- am-InGaZnO4, O atom (bonded to 2 In and 1 Ga; 3.17 Å from the defect) at interstitial H (charge +1; as a hydroxyl; nearest metals Zn at 2.5 Å, Ga at 2.5 Å, In at 2.6 Å, In at 3.4 Å and In at 3.4 Å): HSE06 on r2SCAN geometries (remark: such values missed their lab check; a learned potential made the glass) quadrupole coupling C_Q of ¹⁷O 6.06 MHz